Computed values

With r²SCAN with HSE06 band edges, we obtain for Cl on S's site in HgBeS2 [Pna21] (site 4a at 0.11 0.16 0.6, in the growth that favours it most) (remark: further charges may be stable) a midgap formation energy of 0.45 eV.

Calculations on the carbon-lithium pair (CO–LiGa) in monoclinic gallium sesquioxide with r2SCAN (remark: C_O–Li_Ga(+4) has rearranged away from the named sites) yield a (4+/2+) transition level above the valence band of 1.81 eV.

Calculations on a neutral holmium vacancy (VHo) in K4Ho3BiTe8 [R-3m, no. 166] (Ho-rich conditions) with r²SCAN+rVV10 yield a ΔE_f without atomic relaxation of 7.66 eV and a change in total magnetic moment excluding 4f moments of 1 μB.

With r2SCAN, we obtain for the (130) surface of Ca2YAu3 [Cmmm, no. 65] (outermost layer a half-occupied layer of Au, subsurface Au and Ca2Y) a work function of 3.76 eV.

With r2SCAN, we obtain for the (100) surface of Sr2AuGa7 [P4mm, no. 99] (outermost layer SrAuGa3, subsurface SrGa4 and, on the other side, outermost layer SrGa4, subsurface SrAuGa3) an average surface energy of 0.81 J m⁻² and a mean tensile surface stress averaged over in-plane directions of 1.8 N/m.

Calculations on the (010) surface of Ag2SnTeS2 [Imm2, no. 44] (outermost layer Ag, subsurface S, from the bulk band edges) with HSE06 yield an ionization potential (IP) of 5.68 eV.

With r²SCAN with HSE06 band edges, we obtain for manganese at the magnesium position (MnMg) in ordered MgSe0.5S0.5 [P3m1, no. 156] (Wyckoff position 1b at (1/3, 2/3, 0.48)) a no. of unpaired electrons for defect charge +1 of 4 and a no. of unpaired electrons for defect charge 0 of 5.

Calculations on a random alloy of ZnO0.933Te0.067 [F-43m] with HSE06 yield a theoretical electronic band gap of 1.09 eV.

Calculations on the (010) surface of EuPdTl2 [Cmcm, no. 63] (outermost layer Eu, subsurface 2 Tl) with r2SCAN yield a site-projected magnetic moment of the outermost Eu atoms of 6.89 μB.

Calculations on beryllium at the aluminum position (BeAl) in α-aluminium trifluoride with HSE06 (remark: further charges may be stable) yield a photoluminescence linewidth at 300 K for recombination of a conduction-band electron with the defect in charge state 0 of 1.13 eV.

With r²SCAN+rVV10 with HSE06 band edges, we obtain for a sulfur vacancy (VS) in HgIn4P4S [R3m, no. 160] a ZPL energy for hole capture by the +1 charge state of 0.75 eV, a relaxation energy for hole capture in charge state +1 of 0.67 eV, a ⟨ħω⟩ (h⁺ capture, initial q = +1) of 15 meV, a S (Huang–Rhys, lower bound) for h⁺ capture at q = +1 of 46.3 and a classical energy barrier for hole capture by multiphonon emission at charge +1 of 0.00 eV.

Calculations on antimony at the tin position (SbSn) in pabstite (BaSnSi3O9) with HSE06 yield a (+/-) transition level above the valence band of 4.32 eV and a (+/-) transition level below the conduction band of 1.48 eV.

With r2SCAN, we obtain for calcium interstitial migration in zinc blende cadmium(II) telluride [F-43m, no. 216] (doubly positive) a migration barrier for 3D percolation of 1.09 eV.

With HSE06, we obtain for arsenic interstitial migration in zinc blende ZnSe [F-43m, no. 216] (singly positive) a migration barrier for 3D percolation of 0.73 eV.

Calculations on carbon at the phosphorus position (CP) in ordered Ga0.25Al0.75P [P-43m, no. 215] with HSE06 yield an acceptor ionization energy (0/-) of 0.12 eV and a (0/-) acceptor level below the conduction band of 2.19 eV.

Calculations on the (010) surface of ScInS3 [Cmc21] (ending in S over InS, from the bulk band edges) with HSE06 yield an electron affinity χ of 4.19 eV.